Calculated properties

Q: What does HSE06 at r2SCAN's lattice give for a fluorine dopant on an oxygen site in bixbyite In<sub>2</sub>O<sub>3</sub> (C1-symmetric defect with net charge +1)?
A: The average distance between the defect F atom and 2 neighboring In atoms is 2.263 angstrom.